Calculated properties

Within r²SCAN, silicon [No. 227] (pulled along [100] under a steady isostatic pressure of 8 GPa, otherwise free to deform, stress and strain zeroed after pressurization) is found to have a σ$_{true}$ (tension, ε = 1%) of 1.44 GPa, a σ$_{true}$ (tension, ε = 2.5%) of 3.67 GPa, a σ$_{true}$ (tension, ε = 5%) of 7.58 GPa, a σ$_{true}$ (tension, ε = 7.5%) of 11.7 GPa, a σ$_{true}$ (tension, ε = 10%) of 15.9 GPa and a σ$_{true}$ (tension, ε = 12.5%) of 20.0 GPa.